DFT results

Crystal	Symmetry	Theory	Mean distance from the Si site to its 9 nearest neighbours [Å]
monoclinic ZrTi<sub>3</sub>Co<sub>2</sub>Si<sub>2</sub>	Pm, #6	r²SCAN	2.589